First-principles data

| compound | symmetry | case | functional | result |
|---|---|---|---|---|
| rhombohedral TiIn2AlO6 | R3, rhombohedral | +1% isotropic strain within the (0001) plane | DFT-r2SCAN | lattice parameter a 5.307 Å; c-axis length 13.60 Å; theoretical density 6.013 g/cm3; nearest-neighbor distance averaged over all atoms 1.987 Å; minimum distance from In to its nearest neighbors 2.134 Å; distance from In to its farthest first-shell neighbor 2.318 Å |
| cubic ordered Hf0.5Zr0.5Fe2 | F-43m, cubic | - | PBEsol+DMFT | long-time d-shell moment in the paramagnet (maximum over sites) 0.984 μ_B; maximum equal-time d-shell moment 2.049 μ_B; quasiparticle mass enhancement 1/Z 2.231 |
| hexagonal TaCo5 | P-62m, hexagonal | cell parameters taken from TaCu5 | PBEsol+DMFT | long-time d-shell moment in the paramagnet (maximum over sites) 0.584 μ_B; maximum equal-time d-shell moment 1.587 μ_B; quasiparticle mass enhancement 1/Z 1.966 |
| orthorhombic Mg3HgTeSe3 | Ima2, orthorhombic | - | DFT-PBEsol | hole effective mass mh* harmonically averaged over directions 0.423 m_e; energy per atom referenced to the R3m atomic arrangement 2.598 meV per atom |
| orthorhombic MgGa2Te4 | Fmm2, orthorhombic | - | DFT-r2SCAN | strong-absorption onset (α = 10 μm⁻¹) 2.172 eV; reflectivity at 589 nm 28.72 %; n(589 nm) 3.250; k (589 nm) 0.419; n(193 nm) 1.592; k (193 nm) 2.396 |
| Ba4TiRuO8 | Cmmm | - | DFT-HSE06 | calculated band-gap energy 1.72 eV |
| monoclinic HfTa2Pt2S10 | C2/m, monoclinic | under 3 GPa | rev-vdW-DF2 | volume 18.7 Å³/atom |
| orthorhombic Zr5C4O | Immm, orthorhombic | - | DFT-HSE06 | volume 12.7 Å³/atom |